Calculated properties

Formula	Case	Functional	Remark	Result
polar Pca2₁ phase of ZrO$_{2}$ with 6.25 cat.% Gd and compensating vacancies on 1.56% of O sites	(001) film at -2% biaxial strain, one quasi-random Zr30Gd2O63 cell, uniform polarization reversal with the polar and spacer layers swapping roles	r2SCAN	not checked against measurements	switching barrier E$_{b}$ 25.6 meV per formula unit; relative energy of the reversed state (initial state = 0, dopants not redistributed) 12.9 meV per formula unit; switched charge density along c divided by two (P$_{s}$) 51.4 μC/cm2
polar orthorhombic (Pca21) ZrO2 with Ba on 3.12% of the cation sites and compensating vacancies on 1.56% of the O sites	(001) film at +1% biaxial strain, one quasi-random Zr31BaO63 cell, uniform polarization reversal with oxygen crossing the cation planes, through Pbcm	HSE06 on r2SCAN+rVV10 geometries	not checked against measurements	switching barrier E$_{b}$ 165.6 meV per formula unit
polar orthorhombic (Pca21) ZrO2 with Ti on 6.25% of the cation sites	(111) film at +3% biaxial strain, one quasi-random Zr30Ti2O64 cell, uniform polarization reversal with the polar and spacer layers swapping roles	r2SCAN+rVV10	not checked against measurements; the polar phase is strongly distorted; another path to the same state is lower	switching barrier E$_{b}$ 43.8 meV per formula unit
Sc-doped wurtzite AlN with Sc on 8.33% of cation sites	stress-free, one quasi-random Al44Sc4N48 cell, uniform polarization reversal through the layered hexagonal structure	r2SCAN	not checked against measurements	switching barrier E$_{b}$ 191.7 meV per formula unit; relative energy of the reversed state (initial state = 0, dopants not redistributed) 0.0 meV per formula unit
Y-doped wurtzite GaN with Y on 33.3% of cation sites	(0001) film at +1% biaxial strain, one quasi-random Ga32Y16N48 cell, lowest unconstrained path found for polarization reversal in 48 formula units	LDA	not checked against measurements	switching barrier E$_{b}$ 52.0 meV per formula unit
Lu-doped wurtzite AlN with Lu on 33.3% of cation sites	stress-free, one quasi-random Al32Lu16N48 cell, uniform polarization reversal through the layered hexagonal structure	PBEsol	not checked against measurements	switching barrier E$_{b}$ 130.6 meV per formula unit; relative energy of the reversed state (initial state = 0, dopants not redistributed) 1.8 meV per formula unit; switched charge density along c divided by two (P$_{s}$) 108.0 μC/cm2
polar orthorhombic (Pca21) HfO2 with Mg on 3.12% of the cation sites and compensating vacancies on 1.56% of the O sites	(001) film at -2% biaxial strain, one quasi-random Hf31MgO63 cell, uniform polarization reversal through the tetragonal structure	r2SCAN	not checked against measurements	switching barrier E$_{b}$ 71.5 meV per formula unit; relative energy of the reversed state (initial state = 0, dopants not redistributed) 11.5 meV per formula unit; switched charge density along c divided by two (P$_{s}$) 54.6 μC/cm2
polar Pca2₁ phase of Hf$_{0.5}$Zr$_{0.5}$O$_{2}$ with 6.25 cat.% Sc and compensating vacancies on 1.56% of O sites	(001) film at +1% biaxial strain, one quasi-random Hf15Zr15Sc2O63 cell, uniform polarization reversal with the polar and spacer layers swapping roles	LDA	not checked against measurements	switching barrier E$_{b}$ 39.7 meV per formula unit; relative energy of the reversed state (initial state = 0, dopants not redistributed) 11.6 meV per formula unit; switched charge density along c divided by two (P$_{s}$) 49.9 μC/cm2
Hf$_{0.5}$Zr$_{0.5}$O$_{2}$ (polar orthorhombic, No. 29) doped with Ga and Ta on 6.25% and 6.25% of the cation sites respectively	stress-free, one quasi-random Hf14Zr14Ga2Ta2O64 cell, uniform polarization reversal with the polar and spacer layers swapping roles	r2SCAN	not checked against measurements; another path to the same state is lower	switching barrier E$_{b}$ 39.6 meV per formula unit
polar Pca2₁ phase of HfO$_{2}$ with 6.25 cat.% Sc and compensating vacancies on 1.56% of O sites	(001) film at -3% biaxial strain, one quasi-random Hf30Sc2O63 cell, uniform polarization reversal with oxygen crossing the cation planes, through Pbcm	r2SCAN	not checked against measurements	switching barrier E$_{b}$ 132.8 meV per formula unit; relative energy of the reversed state (initial state = 0, dopants not redistributed) 1.6 meV per formula unit; switched charge density along c divided by two (P$_{s}$) 66.9 μC/cm2
polar Pca2₁ phase of ZrO$_{2}$ with 3.12 cat.% Sr and compensating vacancies on 1.56% of O sites	(001) film at -3% biaxial strain, one quasi-random Zr31SrO63 cell, uniform polarization reversal with the polar and spacer layers swapping roles	r2SCAN	not checked against measurements	switching barrier E$_{b}$ 54.8 meV per formula unit; relative energy of the reversed state (initial state = 0, dopants not redistributed) 29.9 meV per formula unit; switched charge density along c divided by two (P$_{s}$) 57.0 μC/cm2
polar Pca2₁ phase of Hf$_{0.5}$Zr$_{0.5}$O$_{2}$ with 6.25 cat.% Y and compensating vacancies on 1.56% of O sites	stress-free, one quasi-random Hf15Zr15Y2O63 cell, uniform polarization reversal with the polar and spacer layers swapping roles	LDA	not checked against measurements	switching barrier E$_{b}$ 42.6 meV per formula unit; relative energy of the reversed state (initial state = 0, dopants not redistributed) 18.2 meV per formula unit; switched charge density along c divided by two (P$_{s}$) 51.0 μC/cm2
polar Pca2₁ phase of Hf$_{0.5}$Zr$_{0.5}$O$_{2}$ with 6.25 cat.% Y and compensating vacancies on 1.56% of O sites	(001) film at -2% biaxial strain, one quasi-random Hf15Zr15Y2O63 cell, uniform polarization reversal with the polar and spacer layers swapping roles	r2SCAN	not checked against measurements	switching barrier E$_{b}$ 52.8 meV per formula unit; relative energy of the reversed state (initial state = 0, dopants not redistributed) 23.1 meV per formula unit; switched charge density along c divided by two (P$_{s}$) 52.9 μC/cm2
HfO$_{2}$ (Pca2₁)	(001) film at -3% biaxial strain, uniform polarization reversal with the polar and spacer layers swapping roles	RPA@r2SCAN on r2SCAN+rVV10 geometries	not checked against measurements	switching barrier E$_{b}$ 85.6 meV per formula unit
Sn-substituted Pca2₁ ZrO$_{2}$, 18.8% of cation sites	stress-free, one quasi-random Zr26Sn6O64 cell, uniform polarization reversal through the tetragonal structure	HSE06 on r2SCAN+rVV10 geometries	not checked against measurements	switching barrier E$_{b}$ 35.7 meV per formula unit
polar orthorhombic (Pca21) Hf0.5Zr0.5O2 with Fe on 6.25% of the cation sites and compensating vacancies on 1.56% of the O sites	stress-free, one quasi-random Hf15Zr15Fe2O63 cell, uniform polarization reversal with the polar and spacer layers swapping roles	r2SCAN	not checked against measurements; another path to the same state is lower	switching barrier E$_{b}$ 63.0 meV per formula unit
polar Pca2₁ phase of Hf$_{0.5}$Zr$_{0.5}$O$_{2}$ with 3.12 cat.% Zn and compensating vacancies on 1.56% of O sites	stress-free, one quasi-random Zr16Hf15ZnO63 cell, uniform polarization reversal with oxygen crossing the cation planes, through Pbcm	PBEsol	not checked against measurements	switching barrier E$_{b}$ 143.7 meV per formula unit; relative energy of the reversed state (initial state = 0, dopants not redistributed) 0.6 meV per formula unit; switched charge density along c divided by two (P$_{s}$) 66.3 μC/cm2
polar o-phase ZrO$_{2}$ (Pca2_1) doped with Al on 6.25% of cation sites, with 1.56% of the O sites vacant for charge compensation and a further 1.56% vacant uncompensated	stress-free, one quasi-random Zr30Al2O62 cell, uniform polarization reversal with the polar and spacer layers swapping roles	r2SCAN+rVV10	not checked against measurements	switching barrier E$_{b}$ 48.4 meV per formula unit; relative energy of the reversed state (initial state = 0, dopants not redistributed) 45.9 meV per formula unit; switched charge density along c divided by two (P$_{s}$) 42.6 μC/cm2
C-substituted Pca2₁ HfO$_{2}$, 3.12% of cation sites	stress-free, one quasi-random Hf31CO64 cell, lowest unconstrained path found for polarization reversal in 32 formula units	r2SCAN	not checked against measurements	switching barrier E$_{b}$ 72.5 meV per formula unit
Hf$_{0.5}$Zr$_{0.5}$O$_{2}$ (polar orthorhombic, No. 29) doped with Al and Ta on 6.25% and 6.25% of the cation sites respectively	stress-free, one quasi-random Hf14Zr14Al2Ta2O64 cell, uniform polarization reversal with oxygen crossing the cation planes, through Pbcm	LDA	not checked against measurements	switching barrier E$_{b}$ 139.2 meV per formula unit; relative energy of the reversed state (initial state = 0, dopants not redistributed) 3.3 meV per formula unit; switched charge density along c divided by two (P$_{s}$) 72.3 μC/cm2
Lu-doped wurtzite AlN with Lu on 16.7% of cation sites	(0001) film at -2% biaxial strain, one quasi-random Al40Lu8N48 cell, lowest unconstrained path found for polarization reversal in 48 formula units	PBEsol	not checked against measurements	switching barrier E$_{b}$ 80.1 meV per formula unit
polar Pca2₁ phase of Hf$_{0.5}$Zr$_{0.5}$O$_{2}$ with 3.12 cat.% Mg and compensating vacancies on 1.56% of O sites	(111) film at -3% biaxial strain, one quasi-random Zr16Hf15MgO63 cell, uniform polarization reversal with the polar and spacer layers swapping roles	r2SCAN+rVV10	not checked against measurements	switching barrier E$_{b}$ 37.5 meV per formula unit; relative energy of the reversed state (initial state = 0, dopants not redistributed) 29.8 meV per formula unit; switched charge density along c divided by two (P$_{s}$) 54.8 μC/cm2; P$_{s}$ (⊥ film plane) 33.1 μC/cm2
polar Pca2₁ phase of HfO$_{2}$ with 12.5 cat.% Bi and compensating vacancies on 3.12% of O sites	stress-free, one quasi-random Hf28Bi4O62 cell, uniform polarization reversal with oxygen crossing the cation planes, through Pbcm	LDA	not checked against measurements	switching barrier E$_{b}$ 164.8 meV per formula unit; relative energy of the reversed state (initial state = 0, dopants not redistributed) 25.3 meV per formula unit; switched charge density along c divided by two (P$_{s}$) 71.0 μC/cm2
polar orthorhombic (Pca21) ZrO2 with In on 12.5% of the cation sites and compensating vacancies on 3.12% of the O sites	stress-free, one quasi-random Zr28In4O62 cell, uniform polarization reversal with the polar and spacer layers swapping roles	r2SCAN	not checked against measurements	switching barrier E$_{b}$ 40.0 meV per formula unit; relative energy of the reversed state (initial state = 0, dopants not redistributed) 25.3 meV per formula unit; switched charge density along c divided by two (P$_{s}$) 41.4 μC/cm2
HfO$_{2}$ (polar orthorhombic, No. 29) doped with Lu and Ta on 3.12% and 3.12% of the cation sites respectively	stress-free, one quasi-random Hf30LuTaO64 cell, uniform polarization reversal through the tetragonal structure	r2SCAN	not checked against measurements	switching barrier E$_{b}$ 86.0 meV per formula unit; relative energy of the reversed state (initial state = 0, dopants not redistributed) -1.1 meV per formula unit; switched charge density along c divided by two (P$_{s}$) 51.9 μC/cm2
HfO$_{2}$ (polar orthorhombic, No. 29) doped with La and Ta on 12.5% and 12.5% of the cation sites respectively	stress-free, one quasi-random Hf24La4Ta4O64 cell, uniform polarization reversal with oxygen crossing the cation planes, through Pbcm	PBEsol	not checked against measurements; the polar phase is strongly distorted	switching barrier E$_{b}$ 138.3 meV per formula unit; relative energy of the reversed state (initial state = 0, dopants not redistributed) 0.7 meV per formula unit; switched charge density along c divided by two (P$_{s}$) 77.5 μC/cm2
polar Pca2₁ phase of Hf$_{0.5}$Zr$_{0.5}$O$_{2}$ with 6.25 cat.% Zn and compensating vacancies on 3.12% of O sites	stress-free, one quasi-random Hf15Zr15Zn2O62 cell, lowest unconstrained path found for polarization reversal in 32 formula units	LDA	not checked against measurements	switching barrier E$_{b}$ 19.6 meV per formula unit
ZrO$_{2}$ (polar orthorhombic, No. 29) doped with Y and Ta on 12.5% and 12.5% of the cation sites respectively	stress-free, one quasi-random Zr24Y4Ta4O64 cell, uniform polarization reversal with the polar and spacer layers swapping roles	r2SCAN	not checked against measurements; another path to the same state is lower	switching barrier E$_{b}$ 49.8 meV per formula unit
Ce-doped polar orthorhombic (Pca2_1) ZrO$_{2}$ with Ce on 12.5% of cation sites, the dopants filling adjacent cation planes normal to the polar phase's c axis in turn	stress-free, Zr28Ce4O64 cell, lowest unconstrained path found for polarization reversal in 32 formula units	LDA	not checked against measurements; its saddle is one of uniform reversal	switching barrier E$_{b}$ 8.7 meV per formula unit
substoichiometric polar Pca2_1 HfO$_{2}$ with uncompensated oxygen vacancies occupying 6.25% of the O sublattice	stress-free, Hf32O60 cell, uniform polarization reversal with the polar and spacer layers swapping roles	LDA	not checked against measurements	switching barrier E$_{b}$ 68.9 meV per formula unit; relative energy of the reversed state (initial state = 0, dopants not redistributed) 17.1 meV per formula unit; switched charge density along c divided by two (P$_{s}$) 58.6 μC/cm2
Sc-doped wurtzite AlN with Sc on 41.7% of cation sites	stress-free, one quasi-random Al28Sc20N48 cell, lowest unconstrained path found for polarization reversal in 48 formula units	LDA	not checked against measurements; its saddle is one of uniform reversal	switching barrier E$_{b}$ 8.1 meV per formula unit
Si-substituted Pca2₁ Hf$_{0.5}$Zr$_{0.5}$O$_{2}$, 6.25% of cation sites	(111) film at 0% biaxial strain, one quasi-random Hf15Zr15Si2O64 cell, uniform polarization reversal with the polar and spacer layers swapping roles	PBEsol	not checked against measurements; another path to the same state is lower	switching barrier E$_{b}$ 41.7 meV per formula unit